First-principles data

[Ta(C$_6$H$_{12}$NO$_3$)(OH)$_2$] in water, distorted octahedral, singlet, ligand bound by 3 alcohol O and 1 amine N; ligand, in any protonation state: triethanolamine by ωB97M-V/SMD//B3LYP-D4 with no outer waters -> lowest Wiberg bond order from Ta to the ligand's alcohol O 0.74, highest Wiberg bond order from Ta to the ligand's alcohol O 0.85, WBI(Ta–N_amine) 0.32, lowest Ta–OH Wiberg bond index 0.79, maximum Ta–OH Wiberg bond index 0.90